DFT results

## CrB-type CaSi (Cmcm, No. 63), Sc incorporated on the Ca sublattice (Sc$_{\mathrm{Ca}}$), 1 in 16
PET-OMat-S (machine-learned potential) results
substitutional energy: 0.1 eV

## molybdenum vanadium sulfide (MoVS$_{4}$) (P-6m2, No. 187), Nb incorporated on the Mo sublattice (Nb$_{\mathrm{Mo}}$), 1 in 4
PBE+D3(BJ) results
substitutional energy: -0.3 eV